| compound | space group | case | method | remark | result |
|---|---|---|---|---|---|
| NiP₂ | Pnnm, No. 58 | - | PBEsol | - | magnetic moment 0.00 μB/atom |
| Ti5V2O13 | P-1 | temperature: 300 | Boltzmann equation in r2SCAN | - | mean width of the phonons, as a share of their frequency, at 300 K by the Boltzmann equation in r2SCAN 3.66 %; share of the lattice thermal conductivity that is tunnelling between modes at 300 K by the Boltzmann equation in r2SCAN 31.80 % |
| Li₃TaO₄ | P2/c, No. 13 | - | r2SCAN | - | magnetic moment 0.00 μB/atom |
| ScSb₃Te₆ | R3̄m, No. 166 | - | HSE06 | - | least vertical distance from the electrons' band to the next, near its edge, in HSE06, up to 5 eV 0.01 eV; limited density-of-states mass of the electrons in HSE06 0.52 mₑ |
| TiIr₂Zn | Fm3̄m, No. 225 | - | r2SCAN | - | formation energy -0.80 eV/atom |
| full-Heusler Fe₂TiGe | Fm3̄m, No. 225 | temperature: 300, bands: hse06, carriers: electrons, doping: 19 | r2SCAN's bands fitted to HSE06's (with spin-orbit coupling) | - | band gap of the bands used, in HSE06 with spin-orbit coupling 1.74 eV |
| MgSc₃CrZr₃N₈ | P2/m, No. 10 | - | r2SCAN | the magnetic order is undecided | largest atomic moment 2.29 μB; magnetisation 0.00 T; size of the spin polarisation at Fermi level 0.00 %; lead of parallel spins over the best other order -1 meV per magnetic atom |
| CuTaO₃(110) surface | C2/m, No. 12 | - | r2SCAN+U | - | ionization potential 5.53 eV |